crystal; case; theory; remark; result
reaction N2H4* → 2 NH2* on Rh(111) precovered with 1.3 hfac per nm²; 1.57 nm² cell, hfac: hexafluoroacetylacetonate; optB88-vdW//rev-vdW-DF2; not checked against measurements; energy change of the surface reaction, each species adsorbed on its own -1.16 eV
near-interface Ge dangling bond with three Ge–Si back bonds in the SiO2/unstrained Si0.75Ge0.25(001) system; 0.5 Å into the Si0.75Ge0.25 from interface 2, total charge 0, reaction: Ge• + HCl → Ge-Cl + H; RPBE + transition-state theory with a kT/h prefactor; "one path at one site in one model; the released atom ends up bonded, not free; not checked against measurements"; "decadic logarithm of the forward rate constant in 1/s, corrected for zero-point energy, at 125 °C 2.8; decadic logarithm of the forward rate constant in 1/s, corrected for zero-point energy, at 400 °C 7.1; base-10 logarithm of the reverse rate constant (s⁻¹) including zero-point energy at 125 °C 4.3; base-10 logarithm of the reverse rate constant (s⁻¹) including zero-point energy at 400 °C 8.0"
(0001) surface of β-Si3N4 bearing 6.0 NH2 and 6.0 NH per square nanometer; "band of the antisymmetric Si-C stretch of CH3 bonded to Si (mixed with the rock of CH3 bonded to Si; skeletal bend at Si bonded to two C and two N; the higher in wavenumber of 2 such; one mode per cell) at the reacting site after the step N-H* + SiMe3(NMe2) → N-SiMe2(NMe2)* + CH4, lateral cell size 1.5 nm²"; DFT-PBEsol; the product may have lower forms; average bond length for the stretching mode 1.875 angstrom
α-cristobalite SiO2(101) surface with 4.9 single silanol groups per nm²; "C atom (in a molecule with no bond to the surface; bonded to H, 2 C and Hf; one of 10 alike) of intact adsorbed HfCp2Me2, adsorbed at an areal density of 0.61/nm²"; r²SCAN ΔSCF on r²SCAN+rVV10 geometries; its lab check passed, but had no case like this; binding energy Eb of the carbon 1s level with respect to the vacuum level of the surface without adsorbates (calibrated to one measured line) 289.77 eV